First-principles data

Calculations on NaBH4 (P42/nmc) with DFT (PBEsol) yield a formation enthalpy of -0.33 eV/atom. As measured, NaBH4 (cubic, Fm-3m) has a formation enthalpy of -183.3 kJ/mol (298 K).